wurtzite GaN with Cr on 4.17% of the cation sites, stress-free, one quasi-random Ga46Cr2N48 cell, single domain | HSE06 (remark: the same calculation in r2SCAN+rVV10 missed its lab check) | substrate-clamped piezoelectric response d33,f along c: 2.20 pm/V